Calculated properties

The N_O–Si_Al pair in alpha-Al2O3 (space group R-3c) (lowest-energy structure taken separately for each charge) was studied in r2SCAN (remark: not checked against measurements), where its relaxation volume (charge +1, Fermi level at the valence band top) equals -0.2 Å³ and its relaxation volume (charge +1, Fermi level at the conduction band bottom) equals 7.7 Å³.

Within PBEsol, a Cr_i center in ferroelectric orthorhombic HfO2 (most stable configuration on the diffusion path) (remark: not checked against measurements) is found to have a relaxation volume (charge 0) of 10.5 Å³.

The Be_Ga–Si_Ga pair in beta-Ga2O3 (lowest-energy structure taken separately for each charge) was studied in DD-r2SCAN (remark: not checked against measurements), where its relaxation volume (charge 0) equals -12.0 Å³, its slope of the formation energy with tensile biaxial strain in the (001) plane (charge 0) equals 177 meV/% and its slope of the formation energy with tensile strain under uniaxial stress along [100] (charge 0) equals 15 meV/%.

Within HSE06, the Si_C–H_i pair in 4H-SiC (space group P63mc) (lowest-energy structure taken separately for each charge) (remark: not checked against measurements) is found to have a relaxation volume (charge +1, Fermi level at the valence band top) of 15.7 Å³, a relaxation volume (charge +1, Fermi level at the conduction band bottom) of 16.0 Å³, a slope of the formation energy with tensile biaxial strain in the (001) plane (charge +1, Fermi level at the valence band top) of -427 meV/%, a slope of the formation energy with tensile strain under uniaxial stress along [100] (charge +1, Fermi level at the valence band top, minimum over orientations) of -172 meV/% and a slope of the formation energy with tensile strain under uniaxial stress along [100] (charge +1, Fermi level at the valence band top, maximum over orientations) of -167 meV/%.

Al on Ge's site next to Al on Ge's site in alpha-quartz GeO2 (space group P3121) (in its lowest form at each charge) was studied in DD-r2SCAN (remark: not checked against measurements), where its relaxation volume (charge -1, Fermi level at the valence band top) equals 8.9 Å³ and its relaxation volume (charge -1, Fermi level at the conduction band bottom) equals 1.3 Å³.

Within r2SCAN, the N_O–Ta_Hf pair in HfZrO4 (space group Pc) (chemically ordered alloy, most stable configuration at every charge state) (remark: not checked against measurements) is found to have a relaxation volume (charge -1, Fermi level at the valence band top) of 1.4 Å³ and a relaxation volume (charge -1, Fermi level at the conduction band bottom) of -0.7 Å³.

A Nb_Ga center in GaN (lowest-energy structure taken separately for each charge) was studied in HSEsol (remark: not checked against measurements), where its relaxation volume (charge +2, Fermi level at the valence band top) equals 6.3 Å³, its relaxation volume (charge +2, Fermi level at the conduction band bottom) equals 18.0 Å³, its slope of the formation energy with tensile biaxial strain in the (001) plane (charge +2, Fermi level at the valence band top) equals -216 meV/% and its slope of the formation energy with tensile strain under uniaxial stress along [100] (charge +2, Fermi level at the valence band top) equals -72 meV/%.